Within r²SCAN+rVV10, a free-standing Hf0.5Zr0.5O2 slab (parent phase: tetragonal P42/nmc, orientation: (100), cation layers: 8) (indexed with a = 3.6 Å, b = 3.6 Å, c = 5.2 Å, Hf and Zr on alternating planes, each surface with 3 × (2 F in place of one O) per 37 Å²) (remark: not checked against measurements; it may have no barrier to the lower form; only metastable) is found to have a mean F–cation bond distance, F with 2 cation neighbors, film interior of 2.22 Å and a film-interior average Bader charge of fluorine bonded to 2 cations of -0.81 e.